* Cu3Au-type Cu3Pt: r²SCAN+rVV10 electronic DOS in a window of about ±0.4 eV centered on the Fermi energy 0.468 states/eV per atom
* CCrMoN (space group P3m1, #156), (11-20) surface plane, 4.2 Å film: DFT (PBEsol) surface energy 2.9 J m⁻²